DFT results

With vdW-DF-C09, we obtain for substitutional yttrium on the barium site (Y_Ba) in hexagonal Ba3 N1 [P6_3/mcm] (1 in 18) (remark: doubtful: it includes the strain energy of another functional's geometry) a substitution energy of -0.6 eV. Calculations on substitutional chromium on the rhenium site (Cr_Re) in tetragonal B1 Re2 [I4/mcm] (1 in 16) with PBEsol (remark: doubtful: it includes the strain energy of another functional's geometry) yield a substitution energy of -0.6 eV. With MACE-MPA-0+D3(BJ) (machine-learned potential), we obtain for substitutional gallium on the germanium site (Ga_Ge) in orthorhombic magnesium germanium phosphide [Pna2_1] (1 in 8) a substitution energy of -0.4 eV. Calculations on substitutional zinc on the aluminum site (Zn_Al) in tetragonal thallium tetrafluoroaluminate [I4/mcm] (1 in 4) with LDA (remark: doubtful: it includes the strain energy of another functional's geometry) yield a substitution energy of 7.3 eV. With LDA, we obtain for substitutional tin on the indium site (Sn_In) (site 2 of 2) in trigonal ordered In0.25Ga0.75Se [P3m1] (1 in 6) (remark: doubtful: it includes the strain energy of another functional's geometry) a substitution energy of 1.3 eV. With PBEsol, we obtain for substitutional arsenic on the carbon site (As_C) (site 1 of 4) in trigonal ordered Sn0.25Si0.75C [P3m1] (under -1.5% of biaxial strain in the (0001) plane (on the ordered crystal's own axes), 1 in 16) a substitution energy of 3.3 eV. Calculations on substitutional boron on the carbon site (B_C) (site 4 of 4) in monoclinic ordered SnSi1.5Ge0.5C2 [Cm] (1 in 12) with MACE-MPA-0 (machine-learned potential) yield a substitution energy of -0.4 eV. With PBE, we obtain for substitutional zirconium on the yttrium site (Zr_Y) (site 2 of 2) in monoclinic ordered YTa0.5Nb0.5O4 [C2] (1 in 4) a substitution energy of 2.0 eV. Calculations on substitutional selenium on the arsenic site (Se_As) in tetragonal As1 H1 Mg2 [P4/mmm] (1 in 8) with PBEsol yield a substitution energy of -0.9 eV. Calculations on substitutional lead on the aluminum site (Pb_Al) (3-fold site) in trigonal Al2 N1 P1 [P3m1] (1 in 18) with PBEsol (remark: doubtful: it includes the strain energy of another functional's geometry) yield a substitution energy of 1.9 eV. Calculations on substitutional scandium on the zirconium site (Sc_Zr) in rhombohedral Al1 Pb1 Rh4 Zr2 [R-3m] (1 in 8) with PET-OMat-S (machine-learned potential) yield a substitution energy of -0.3 eV. Calculations on substitutional indium on the lead site (In_Pb) (site 2 of 2) in tetragonal ordered PbZr0.5Ti0.5O3 [P4mm] (1 in 8) with LDA (remark: doubtful: it includes the strain energy of another functional's geometry) yield a substitution energy of 1.0 eV. With MACE-MPA-0 (machine-learned potential), we obtain for substitutional lead on the bismuth site (Pb_Bi) (7-fold site) in triclinic Bi2 Mn1 Se4 [P-1] (1 in 8) (remark: not the ground state) a substitution energy of -0.4 eV. With PBE, we obtain for B substituting for Si in 3C-SiC [F-43m] (1 in 16) (remark: doubtful: it includes the strain energy of another functional's geometry) a substitution energy of 2.3 eV. Calculations on Ge substituting for Bi (site 2 of 3) in PtBi2 [P31m] (1 in 18) with PBEsol yield a substitution energy of 0.2 eV. Calculations on substitutional gallium on the germanium site (Ga_Ge) in orthorhombic ordered Ge0.5Si0.5O2 [Cmmm] (under +1.6% of biaxial strain in the (001) plane ({001} on the underlying tetragonal axes), 1 in 4) with PBE yield a substitution energy of 1.0 eV. With SevenNet-l3i5 (machine-learned potential), we obtain for Te substituting for Se in TiSSe [P3m1] (1 in 9) (remark: doubtful: it includes the strain energy of another functional's geometry) a substitution energy of 0.6 eV. Calculations on substitutional zinc on the silver site (Zn_Ag) (site 1 of 2) in epsilon-Ag3Sn [Pmmn] (1 in 24) with PBEsol yield a substitution energy of 0.2 eV. With PBEsol, we obtain for substitutional aluminum on the silicon site (Al_Si) (site 2 of 2) in monoclinic silica [P2_1] (1 in 12) a substitution energy of 2.6 eV. With PBE, we obtain for substitutional phosphorus on the tellurium site (P_Te) (next to 3 W) in trigonal ordered W0.5Mo0.5STe [P3m1] (1 in 8) (remark: doubtful: it includes the strain energy of another functional's geometry) a substitution energy of -0.1 eV. With PBEsol, we obtain for substitutional indium on the mercury site (In_Hg) (site 1 of 4) in trigonal ordered HgSe0.75Te0.25 [P3m1] (1 in 16) a substitution energy of -0.3 eV. Calculations on substitutional phosphorus on the arsenic site (P_As) (site 3 of 5) in rhombohedral ordered In0.8Ga0.2As [R3m] (1 in 20) with PBE+D3(BJ) (remark: doubtful: it includes the strain energy of another functional's geometry) yield a substitution energy of 0.1 eV. Calculations on Br substituting for Te (site 1 of 3) in Mo2SeTe3 [P3m1] (1 in 12) with r2SCAN (remark: doubtful: it includes the strain energy of another functional's geometry) yield a substitution energy of 0.6 eV. Calculations on substitutional oxygen on the nitrogen site (O_N) (site 2 of 2) in beta-silicon nitride (1 in 16) with LDA (remark: doubtful: it includes the strain energy of another functional's geometry) yield a substitution energy of 1.4 eV.